Computed values

zinc-blende AlAs (F-43m), O on As's site next to interstitial H, charge +2, Cs symmetry, local vibrational mode: the highest of 7, mainly a stretch of O-H by r²SCAN -> single-mode anharmonic fundamental ν_01 3276 cm^-1, anharmonic first-overtone frequency 6309 cm^-1, anharmonically corrected fundamental band position after H-to-D exchange 2429 cm^-1, frequency ratio r = ω_H/ω_D including anharmonicity 1.349, relative anharmonic shift from the harmonic wavenumber -6.2 %